Computed values

Formula; Symmetry; Theory; Result
Cu₂Pd₃Mn; Cmmm; r²SCAN; "N_3d(EF) of Mn in states/(eV·Mn atom) 0.086; N_4d(EF) of Pd in states/(eV·Pd atom) 0.078; N_3d(EF) of Cu in states/(eV·Cu atom) 0.081"
Mo4Al17; C2/c; r²SCAN; "N_4d(EF) of Mo in states/(eV·Mo atom) 0.69; N_3p(EF) of Al in states/(eV·Al atom) 0.10"
Zr4Pt2In5; P2/m; r²SCAN; "N_4d(EF) of Zr in states/(eV·Zr atom) 0.80; N_5d(EF) of Pt in states/(eV·Pt atom) 0.24; N_5s(EF) of In in states/(eV·In atom) 0.038; N_5p(EF) of In in states/(eV·In atom) 0.19"
Au₄CuGe; C2/m; r²SCAN; "N_3d(EF) of Cu in states/(eV·Cu atom) 0.11; N_5d(EF) of Au in states/(eV·Au atom) 0.092; N_4s(EF) of Ge in states/(eV·Ge atom) 0.096; N_4p(EF) of Ge in states/(eV·Ge atom) 0.49"
Al₇ZnCa₂; P4mm; r²SCAN; "N_3d(EF) of Ca in states/(eV·Ca atom) 0.20; N_3d(EF) of Zn in states/(eV·Zn atom) 0.007; N_3p(EF) of Al in states/(eV·Al atom) 0.18"
Rh₅FeSc₄; P4/mmm; r²SCAN; "N_3d(EF) of Sc in states/(eV·Sc atom) 0.21; N_3d(EF) of Fe in states/(eV·Fe atom) 0.63; N_4d(EF) of Rh in states/(eV·Rh atom) 0.23"
AuTi₄GeC₂; P6̄m2; r²SCAN; "N_3d(EF) of Ti in states/(eV·Ti atom) 0.90; N_5d(EF) of Au in states/(eV·Au atom) 0.082; N_4s(EF) of Ge in states/(eV·Ge atom) 0.013; N_4p(EF) of Ge in states/(eV·Ge atom) 0.15; N_2p(EF) of C in states/(eV·C atom) 0.081"
Mg2IrPd; P4/mmm; r²SCAN; "N_5d(EF) of Ir in states/(eV·Ir atom) 0.42; N_4d(EF) of Pd in states/(eV·Pd atom) 0.13"
AlGaPt₂Ti₂; P6̄m2; r²SCAN; "N_3d(EF) of Ti in states/(eV·Ti atom) 0.77; N_5d(EF) of Pt in states/(eV·Pt atom) 0.18; N_4s(EF) of Ga in states/(eV·Ga atom) 0.015; N_4p(EF) of Ga in states/(eV·Ga atom) 0.21; N_3p(EF) of Al in states/(eV·Al atom) 0.18"
Ga₃MgSc₄; R3̄m; r²SCAN; "N_3d(EF) of Sc in states/(eV·Sc atom) 0.81; N_4s(EF) of Ga in states/(eV·Ga atom) 0.015; N_4p(EF) of Ga in states/(eV·Ga atom) 0.16"
Pt₂Ni₃La; P6/mmm; r²SCAN; "N_5d(EF) of La in states/(eV·La atom) 0.22; N_4f(EF) of La in states/(eV·La atom) 0.044; N_3d(EF) of Ni in states/(eV·Ni atom) 0.82; N_5d(EF) of Pt in states/(eV·Pt atom) 0.28"
AlNiCoMg; F4̄3m; r²SCAN; "N_3d(EF) of Co in states/(eV·Co atom) 0.37; N_3d(EF) of Ni in states/(eV·Ni atom) 0.27; N_3p(EF) of Al in states/(eV·Al atom) 0.26"